DFT results

RbYS2 (P-3m1) / DFT (PBEsol) / lowest optical phonon at the zone centre (negative if imaginary): 61.04 cm⁻¹ / mean lattice thermal conductivity at 300 K: 3.959 W/(m K) / lattice thermal conductivity across the c axis at 300 K: 4.710 W/(m K) / lattice thermal conductivity along the c axis at 300 K: 2.456 W/(m K) / mean lattice thermal conductivity at 300 K with a single isotope of each element: 3.993 W/(m K)
Hf<sub>3</sub>S<sub>4</sub>Te<sub>2</sub> (C2/m, No. 12) / rVV10 / lowest optical phonon at the zone centre (negative if imaginary): 46.51 cm⁻¹
NiIn<sub>2</sub> (I4/mcm, No. 140), on the lattice of IrIn2 / HSE06 hybrid DFT / lowest optical phonon at the zone centre (negative if imaginary): 35.03 cm⁻¹
V<sub>2</sub>MoRh (Fm-3m, No. 225) / r2SCAN meta-GGA / lowest optical phonon at the zone centre (negative if imaginary): 163.2 cm⁻¹ / electron-phonon coupling constant λ: 1.149 / electrons' mean free path at 300 K: 1.701 nm
Sn<sub>3</sub>Ge<sub>2</sub>S<sub>10</sub> (P-3m1, No. 164), -2.4% biaxial strain in the (0001) plane / r²SCAN+rVV10 / lowest optical phonon at the zone centre (negative if imaginary): 14.99 cm⁻¹
Ba<sub>4</sub>SSe<sub>3</sub> (P4/mmm, No. 123) / DFT (PBEsol) / lowest optical phonon at the zone centre (negative if imaginary): 37.30 cm⁻¹ / mean electronic relative permittivity: 5.380 / mean linear thermal expansion coefficient at 300 K: 13.94 10⁻⁶/K / thermal expansion coefficient across the c axis at 300 K: 14.56 10⁻⁶/K / thermal expansion coefficient along the c axis at 300 K: 12.70 10⁻⁶/K / mean Grüneisen parameter at 300 K: 1.475
MgHfPtZn (F-43m), +1.5% biaxial strain in the (001) plane / MACE-MPA-0 (machine-learned potential) / lowest optical phonon at the zone centre (negative if imaginary): 84.18 cm⁻¹
2H-NbSe<sub>2</sub> (P6<sub>3</sub>/mmc, No. 194) / rVV10 / lowest optical phonon at the zone centre (negative if imaginary): 16.30 cm⁻¹
wurtzite AlN (P6<sub>3</sub>mc, No. 186), +3.38% shear strain between [0001] and [11-20] / DFT (PBEsol) / lowest optical phonon at the zone centre (negative if imaginary): 234.9 cm⁻¹ / mean electronic relative permittivity: 4.571 / long-wavelength refractive index (mean over directions): 2.138 [measured: unstrained AlN (P63mc): electronic permittivity 4.6, refractive index 2.1 (infrared)]
ScTiAg (P4/nmm, No. 129) / DFT (PBEsol) / lowest optical phonon at the zone centre (negative if imaginary): 76.85 cm⁻¹ / resistivity from phonons at 300 K (in the basal plane): 36.66 μΩ cm / resistivity from phonons at 300 K (along c): 61.82 μΩ cm / electron-phonon coupling constant λ: 0.503 / electrons' mean free path at 300 K: 3.497 nm
Ca5VO6 (C2/m), +2% uniaxial strain along [010] / HSE06 hybrid DFT (remark: not the ground state) / lowest optical phonon at the zone centre (negative if imaginary): 180.1 cm⁻¹
Sc<sub>2</sub>AlN<sub>3</sub> (P-3m1, No. 164) / DFT (PBEsol) / lowest optical phonon at the zone centre (negative if imaginary): 185.8 cm⁻¹ / mean lattice thermal conductivity at 300 K: 22.66 W/(m K) / lattice thermal conductivity across the c axis at 300 K: 23.21 W/(m K) / lattice thermal conductivity along the c axis at 300 K: 21.57 W/(m K) / mean lattice thermal conductivity at 300 K with a single isotope of each element: 22.67 W/(m K)
K<sub>2</sub>PbGeBr<sub>6</sub> (R3, No. 146), at 3 GPa / HSE06 hybrid DFT / lowest optical phonon at the zone centre (negative if imaginary): 27.81 cm⁻¹
Rb<sub>2</sub>ZnSnTe<sub>4</sub> (I-42m, No. 121) / r2SCAN meta-GGA / lowest optical phonon at the zone centre (negative if imaginary): 47.62 cm⁻¹
Ga4N2PAs (R3m), on the lattice of Al4N2PAs / DFT (PBEsol) / lowest optical phonon at the zone centre (negative if imaginary): 49.96 cm⁻¹
Mg<sub>2</sub>CdZn<sub>2</sub>S<sub>5</sub> (R3m, No. 160) / DFT (PBEsol) / lowest optical phonon at the zone centre (negative if imaginary): 31.84 cm⁻¹
LaYV<sub>2</sub>O<sub>8</sub> (I-4, No. 82), -2% biaxial strain in the (100) plane / r2SCAN meta-GGA / lowest optical phonon at the zone centre (negative if imaginary): 115.6 cm⁻¹ / mean electronic relative permittivity: 4.618 / long-wavelength refractive index (mean over directions): 2.149
Nb3As (Pm-3n) / HISS / lowest optical phonon at the zone centre (negative if imaginary): 120.1 cm⁻¹
Rb<sub>2</sub>PdOSe (Imm2, No. 44), +3.6% shear strain between [010] and [001] / r2SCAN meta-GGA / lowest optical phonon at the zone centre (negative if imaginary): 50.30 cm⁻¹
CsZnInBr<sub>2</sub>Cl<sub>4</sub> (C2, No. 5) / DFT (PBEsol) / lowest optical phonon at the zone centre (negative if imaginary): 35.23 cm⁻¹ / mean electronic relative permittivity: 3.047 / long-wavelength refractive index (mean over directions): 1.746
MgMoO<sub>4</sub> (P2<sub>1</sub>/c, No. 14) / r2SCAN meta-GGA / lowest optical phonon at the zone centre (negative if imaginary): 12.27 cm⁻¹
CN<sub>2</sub>OS<sub>2</sub> (P2<sub>1</sub>2<sub>1</sub>2<sub>1</sub>, No. 19), at 2 GPa / r²SCAN+D3(BJ) / lowest optical phonon at the zone centre (negative if imaginary): 58.02 cm⁻¹
Hg<sub>3</sub>MgSeTe<sub>3</sub> (Pmm2, No. 25) / PET-MAD-S 1.6+D3(BJ) (machine-learned potential) / lowest optical phonon at the zone centre (negative if imaginary): 19.57 cm⁻¹
Mg<sub>3</sub>CdS<sub>4</sub> (P-4m2, No. 115) / DFT-LDA / lowest optical phonon at the zone centre (negative if imaginary): 57.43 cm⁻¹
Ga<sub>2</sub>TeS (P6<sub>3</sub>mc, No. 186), at 3 GPa / PET-OMat-S+D3(BJ) (machine-learned potential) / lowest optical phonon at the zone centre (negative if imaginary): 26.40 cm⁻¹
SrLa<sub>2</sub>O<sub>2</sub>F<sub>4</sub> (I4/mmm, No. 139) / r²SCAN+D3(BJ) / lowest optical phonon at the zone centre (negative if imaginary): 43.85 cm⁻¹ / mean electronic relative permittivity: 3.240 / long-wavelength refractive index (mean over directions): 1.800 / birefringence (extraordinary less ordinary index): -0.041
KBrF<sub>2</sub> (P6<sub>3</sub>/mmc, No. 194) / PET-MAD-S 1.6 (machine-learned potential) / lowest optical phonon at the zone centre (negative if imaginary): -27.87 cm⁻¹
Cd4MgSe2Te3 (R3m) / r2SCAN meta-GGA / lowest optical phonon at the zone centre (negative if imaginary): 22.20 cm⁻¹ / mean lattice thermal conductivity at 300 K: 3.886 W/(m K) / lattice thermal conductivity across the c axis at 300 K: 4.313 W/(m K) / mean lattice thermal conductivity at 300 K with a single isotope of each element: 3.952 W/(m K)
Zr2Co (I4/mmm), on the lattice of Ti2Co / DFT (PBEsol) / lowest optical phonon at the zone centre (negative if imaginary): 189.4 cm⁻¹
MgCdZn4O6 (Pmm2) / PET-OMat-S+D3(BJ) (machine-learned potential) / lowest optical phonon at the zone centre (negative if imaginary): 50.70 cm⁻¹ / mean lattice thermal conductivity at 300 K: 13.55 W/(m K) / mean lattice thermal conductivity at 300 K with a single isotope of each element: 14.49 W/(m K)
LaRhAs (I4<sub>1</sub>md, No. 109), -2.25% biaxial strain in the (001) plane, other dimensions held / r2SCAN meta-GGA / lowest optical phonon at the zone centre (negative if imaginary): 72.08 cm⁻¹
LaLuCu<sub>2</sub>O<sub>2</sub>Se<sub>2</sub> (P4mm, No. 99), -2.4% uniaxial strain along [100] / r2SCAN meta-GGA / lowest optical phonon at the zone centre (negative if imaginary): 48.92 cm⁻¹ / mean electronic relative permittivity: 7.311 / long-wavelength refractive index (mean over directions): 2.704